Computed values

According to r2SCAN+D3(BJ), CuGeP$_2$ (space group I$\bar{4}$2d, No. 122) has a heat of formation of -0.07 eV/atom.

According to TM, V$_2$CS (space group R$\bar{3}$m, No. 166) has a mean density of states in a window of roughly ±0.4 eV centred on E$_F$ of 0.679 states/eV per atom.

At the r2SCAN+SOC level, a neutral $\mathrm{Vac_{In}}$ center (4-fold site) in ScIn$_2$S$_4$ (space group Imma, No. 74) (vs. pure elements, 28 atoms/cell) shows a formation energy of -0.75 eV.

At the HISS level, a (11$\bar{2}$0)-oriented CdZn$_4$Se$_2$Te$_3$ surface (space group R3m, No. 160) (4.2 Å thick film) shows a calculated E$_{gap}$ of 3.49 eV.